DFT results

## Rh$_2$AuIn (Fm$\bar{3}$m, no. 225)
DFT (r2SCAN) results
reflectance (450 nm): 53 %
reflectance (550 nm): 56 %
reflectance (633 nm): 59 %
reflectance (650 nm): 59 %